When MgHgZn2Te4 (R3m) is calculated with MACE-MPA-0+D3(BJ) (machine-learned potential) (remark: without LO-TO splitting), the ω_max(Γ) is 264 1/cm.

We ran HSE06+D3(BJ) on Hf2 Nb1 S8 Zr1 (No. 156) (+1.6% axial strain in the [1-100] direction) (remark: doubtful: the run may have ended in a false, metastable or unconverged electronic or spin state) and found that its DOS near E_F (about ±0.4 eV) is 0.146 states/eV per atom.

We ran DD-r2SCANH on Al2 C6 Cl10 N2 S4 (No. 2) (at 1 gigapascals) and found that its computed min. direct gap is 2.383 eV.

When O2 Sc1 (No. 12) ((001)-plane biaxial strain: +1.2%) is calculated with r2SCAN, the computed energy gap is 3.92 eV.

We ran optB88-vdW on Ir1 K1 S2 (No. 166) and found that its lowest optical phonon frequency at Γ (imaginary shown as negative) is 118.1 1/cm.

When C28H30O2S2 (No. 2) (at 2 gigapascals) is calculated with LDA, the electron effective mass m* is 1.43 m_0.

When Hf1 O3 Zn1 (No. 167) is calculated with TASK, the orientationally averaged effective hole mass (harmonic average) is 1.383 m_0.

When Mn3 Si4 (No. 139) (spin-unpolarized) is calculated with MS-B86bl, the DOS near E_F (about ±0.4 eV) is 0.636 states/eV per atom.

When Al3 Rh1 Zn2 (No. 166) (at 10 gigapascals) is calculated with HSE06, the DOS near E_F (about ±0.2 eV) is 0.215 states/eV per atom, the modulus of rigidity (Hill average) is 69.16 GPa, the Young's modulus (Voigt–Reuss–Hill average) is 179.4 GPa, the C11 is 217.6 GPa, the C12 is 77.70 GPa and the C13 is 115.5 GPa.

When Al4 Co3 Fe1 (No. 123) is calculated with PBEsol, the DOS near E_F (about ±0.2 eV) is 0.522 states/eV per atom, the spin polarisation of the electronic states near the Fermi level is -33.03 % and the maximum local spin moment is 0.339 μB.

When Rb3NbO4 (I-42m) (+4.5% biaxial strain in the (100) plane) is calculated with PBEsol, the cell volume per atom is 24.6 Å³/atom.

We ran PBEsol on MgMnMo2O8 (P2) (+1% biaxial strain in the (010) plane) and found that its orientationally averaged effective hole mass (harmonic average) is 1.025 m_0, its maximum local spin moment is 4.139 μB, its strain energy is 1.495 meV/atom and its mean in-plane stress (negative in compression) is 2.467 GPa.

When Al4 S1 Se5 (No. 12) is calculated with PET-OMAD-S (machine-learned potential), the modulus of rigidity (Hill average) is 33.38 GPa, the Young's modulus (Voigt–Reuss–Hill average) is 83.18 GPa, the ν_VRH is 0.246, the polycrystalline longitudinal elastic wave velocity v_l is 4.756 km s⁻¹, the speed of sound (shear waves, polycrystal) is 2.761 km s⁻¹ and the Debye temperature (elastic) is 334.5 K.

When VPd4Au3 (Fmmm) is calculated with MS1, the DOS near E_F (about ±0.4 eV) is 0.701 states/eV per atom and the maximum local spin moment is 1.795 μB.

When Ga3 Hf2 (No. 2) is calculated with PET-MAD-S 1.6 (machine-learned potential), the modulus of rigidity (Hill average) is 50.29 GPa, the Young's modulus (Voigt–Reuss–Hill average) is 130.4 GPa, the ν_VRH is 0.296, the polycrystalline longitudinal elastic wave velocity v_l is 4.064 km s⁻¹, the speed of sound (shear waves, polycrystal) is 2.188 km s⁻¹ and the Debye temperature (elastic) is 278.0 K.

We ran r2SCAN on TiTaO4 (I-4m2) and found that its cell volume per atom is 12.6 Å³/atom.

When Pb3 S9 Sr1 Ta2 (No. 164) is calculated with HSE06, the computed energy gap is 1.40 eV.

When Ga2 Ge1 Ir4 Si1 Sr4 (No. 107) is calculated with r2SCAN-L, the DOS near E_F (about ±0.4 eV) is 0.481 states/eV per atom.

We ran PBEsol on Hg2 Pb3 S4 Se1 (No. 160) and found that its computed energy gap is 0.00 eV.

When Sc4In3N7 (I4/mmm) (at 3 GPa) is calculated with LDA, the orientationally averaged effective hole mass (harmonic average) is 0.488 m_0.

We ran r2SCAN+SOC on Ru6 Si5 W1 (No. 65) and found that its cell volume per atom is 12.9 Å³/atom.

When Ag2 Co1 Sc3 (No. 123) is calculated with MGGAC, the DOS near E_F (about ±0.2 eV) is 0.610 states/eV per atom, the spin polarisation of the electronic states near the Fermi level is 12.72 % and the maximum local spin moment is 1.376 μB.

When Cd1 Pb2 S3 (No. 139) (+1.5% biaxial (110) strain at constant perpendicular cell length) is calculated with SevenNet-0 (machine-learned potential), the strain energy is 3.187 meV/atom and the mean in-plane stress (negative in compression) is 1.232 GPa.

When Al1 Rh6 Zr1 (No. 123) ((001)-plane biaxial strain: -1%) is calculated with r2SCAN, the cell length a is 5.434 Å, the unit cell dimension c is 3.893 Å, the density is 10.62 g/cm³, the average nearest-neighbor distance is 2.667 Å, the minimum first-shell distance around Rh is 2.624 Å and the maximum first-shell Rh–neighbour separation r_max is 2.810 Å.